DFT results

formula, theory, remark, result
"a single Ag adatom on TiN(111), with a full layer of O in the places of the next N", r2SCAN+rVV10, this method missed its lab check on barriers; an idealized termination, "ΔE_hop, easy direction 0.079 eV"
individual Cu adatom on W(110) at +3% (tensile) in-plane biaxial strain, RPBE, not checked against measurements, "ΔE_hop, easy direction 0.276 eV"
single Pd adatom on a monolayer of Pd adopting the in-plane lattice of Ru(0001), PBEsol, not checked against measurements; the added element's arrangement is assumed, "ΔE_hop, easy direction 0.092 eV"
single ruthenium adatom on Cu(111) whose surface layer is a quarter Ni, r2SCAN+rVV10, not checked against measurements; the added element's arrangement is assumed, "ΔE_hop, easy direction 0.577 eV"
single copper adatom on Mo(110) whose surface layer is a quarter Ag, RPBE, not checked against measurements; the added element's arrangement is assumed, "ΔE_hop, easy direction 0.537 eV; Ea (exchange mechanism, adatom with surface atom) 0.448 eV"
single ruthenium adatom on Co(0001) whose surface layer is a quarter Mo, r2SCAN+rVV10, not checked against measurements; functionals disagree on its spin; the added element's arrangement is assumed, "ΔE_hop, easy direction 0.261 eV"
individual Ir adatom on the (100) face of iridium, RPBE, the same calculation in r2SCAN+rVV10 missed its lab check on barriers, "ΔE_hop, easy direction 1.069 eV; Ea (exchange mechanism, adatom with surface atom) 0.530 eV"
isolated Co adatom on one Ti layer pseudomorphic with Ta(110), RPBE, not checked against measurements; functionals disagree on its spin; the added element's arrangement is assumed, "ΔE_hop, easy direction 0.331 eV; Ea (exchange mechanism, adatom with surface atom) 1.086 eV"
a single Rh adatom on one layer of pseudomorphic Cu on Rh(111), PBEsol, not checked against measurements; the added element's arrangement is assumed, "ΔE_hop, easy direction 0.107 eV; Ea (exchange mechanism, adatom with surface atom) 0.120 eV"
a single Mo adatom on monolayer MoS2 under 1.5% of biaxial tension, r2SCAN+rVV10, "this method missed its lab check on barriers; the adatom is metastable, as it's lower once it enters or rearranges the surface; assumes that the spin changes freely along the path", "ΔE_hop, easy direction 0.326 eV"